CsMgSb (space group P-6m2) | at 0 K, r2SCAN+rVV10 | max. clamped EO coefficient rij: 3.72 pm/V | largest product of refractive index cubed and clamped Pockels coefficient: 73.4 pm/V | clamped (n³r/ε)_max with ε along the field: 7.01 pm/V
Ba₃CaTi₄O₁₂ (space group I4mm) | at 0 K, r2SCAN | max. clamped EO coefficient rij: 49.85 pm/V | n³r^S in the optimum orientation: 570.1 pm/V | largest clamped electro-optic figure of merit n³r/ε with ε along the field: 8.71 pm/V
NaAsTe2 (space group Cc) | at 0 K, r2SCAN+rVV10 | max. clamped EO coefficient rij: 32.10 pm/V | largest product of refractive index cubed and clamped Pockels coefficient: 1219.7 pm/V | clamped (n³r/ε)_max with ε along the field: 85.93 pm/V
Li₂SrGeS₄ (space group I-42m) | at 0 K, r2SCAN+rVV10 | max. clamped EO coefficient rij: 1.67 pm/V | largest product of refractive index cubed and clamped Pockels coefficient: 16.4 pm/V | clamped (n³r/ε)_max with ε along the field: 1.83 pm/V
SrTiSiO5 (space group C2/c) | at 0 K, the Pockels tensor | max. clamped EO coefficient rij: 0.00 pm/V | largest clamped electro-optic figure of merit n³r/ε with ε along the field: 0.00 pm/V | n³r^S in the optimum orientation: 0.0 pm/V
NaBiTi₂O₆ (space group P4mm) | at 0 K, r2SCAN | max. clamped EO coefficient rij: 23.01 pm/V | n³r^S in the optimum orientation: 249.0 pm/V | largest clamped electro-optic figure of merit n³r/ε with ε along the field: 10.75 pm/V
CaWN3 (space group P1) | at 0 K, r2SCAN | max. clamped EO coefficient rij: 33.04 pm/V | largest product of refractive index cubed and clamped Pockels coefficient: 909.2 pm/V | clamped (n³r/ε)_max with ε along the field: 38.27 pm/V
KAu(IO₃)₄ (space group P1) | at 0 K, r2SCAN | max. clamped EO coefficient rij: 11.87 pm/V | largest product of refractive index cubed and clamped Pockels coefficient: 101.2 pm/V | clamped (n³r/ε)_max with ε along the field: 12.18 pm/V
CuPt-ordered Ga₀.₅Al₀.₅As | at 0 K, r2SCAN | max. clamped EO coefficient rij: 2.12 pm/V | clamped (n³r/ε)_max with ε along the field: 5.52 pm/V | largest product of refractive index cubed and clamped Pockels coefficient: 65.2 pm/V
Sr₂PbB₆S₁₂ (space group Cc) | at 0 K, r2SCAN | max. clamped EO coefficient rij: 9.74 pm/V | n³r^S in the optimum orientation: 109.6 pm/V | largest clamped electro-optic figure of merit n³r/ε with ε along the field: 8.34 pm/V
MoO₃·2H₂O (space group P2₁) | at 0 K, r2SCAN+rVV10 | max. clamped EO coefficient rij: 27.64 pm/V | largest product of refractive index cubed and clamped Pockels coefficient: 174.0 pm/V | clamped (n³r/ε)_max with ε along the field: 6.98 pm/V
CsGaSbBr₇ (space group Cmc2₁) | at 0 K, r2SCAN+rVV10 | max. clamped EO coefficient rij: 5.51 pm/V | largest product of refractive index cubed and clamped Pockels coefficient: 35.2 pm/V | clamped (n³r/ε)_max with ε along the field: 5.64 pm/V
Sr₂SnSe₃ (space group Imm2) | at 0 K, r2SCAN+rVV10 | max. clamped EO coefficient rij: 24.94 pm/V | n³r^S in the optimum orientation: 549.2 pm/V | largest clamped electro-optic figure of merit n³r/ε with ε along the field: 32.76 pm/V
SrZnSiSe₄ (space group Ama2) | at 0 K, r2SCAN | max. clamped EO coefficient rij: 2.56 pm/V | largest product of refractive index cubed and clamped Pockels coefficient: 31.5 pm/V | clamped (n³r/ε)_max with ε along the field: 3.66 pm/V
NaVO₃ (space group R3c) | at 0 K, r2SCAN | max. clamped EO coefficient rij: 21.68 pm/V | n³r^S in the optimum orientation: 234.1 pm/V | largest clamped electro-optic figure of merit n³r/ε with ε along the field: 16.72 pm/V
Cd₂SiTe₄ (space group I-4) | at 0 K, r2SCAN+rVV10 | max. clamped EO coefficient rij: 6.09 pm/V | n³r^S in the optimum orientation: 151.8 pm/V | largest clamped electro-optic figure of merit n³r/ε with ε along the field: 13.41 pm/V
NaLiTe (space group P63mc) | at 0 K, r2SCAN | max. clamped EO coefficient rij: 7.70 pm/V | largest product of refractive index cubed and clamped Pockels coefficient: 87.5 pm/V | clamped (n³r/ε)_max with ε along the field: 5.39 pm/V
LuBiS₃ (space group R3c) | at 0 K, r2SCAN+D4 | max. clamped EO coefficient rij: 9.33 pm/V | largest product of refractive index cubed and clamped Pockels coefficient: 223.7 pm/V | clamped (n³r/ε)_max with ε along the field: 5.66 pm/V
NaSnP (space group P6₃mc) | at 0 K, r2SCAN+rVV10 | max. clamped EO coefficient rij: 2.11 pm/V | largest product of refractive index cubed and clamped Pockels coefficient: 36.4 pm/V | clamped (n³r/ε)_max with ε along the field: 3.43 pm/V
RbTlF₄ (space group Pbcm) | at 0 K, the Pockels tensor | max. clamped EO coefficient rij: 0.00 pm/V | largest clamped electro-optic figure of merit n³r/ε with ε along the field: 0.00 pm/V | n³r^S in the optimum orientation: 0.0 pm/V
Li2MgHfO4 (space group Imm2) | at 0 K, r2SCAN | max. clamped EO coefficient rij: 5.29 pm/V | n³r^S in the optimum orientation: 36.8 pm/V | largest clamped electro-optic figure of merit n³r/ε with ε along the field: 1.33 pm/V
KCd(CO₃)F (space group P-6c2) | at 0 K, r2SCAN | max. clamped EO coefficient rij: 3.31 pm/V | n³r^S in the optimum orientation: 14.3 pm/V | largest clamped electro-optic figure of merit n³r/ε with ε along the field: 1.63 pm/V
t-Na₃PS₄ | at 0 K, r2SCAN | max. clamped EO coefficient rij: 2.61 pm/V | n³r^S in the optimum orientation: 19.9 pm/V | largest clamped electro-optic figure of merit n³r/ε with ε along the field: 2.22 pm/V
NaSrBiF6 (space group P-3) | at 0 K, the Pockels tensor | max. clamped EO coefficient rij: 0.00 pm/V | largest clamped electro-optic figure of merit n³r/ε with ε along the field: 0.00 pm/V | n³r^S in the optimum orientation: 0.0 pm/V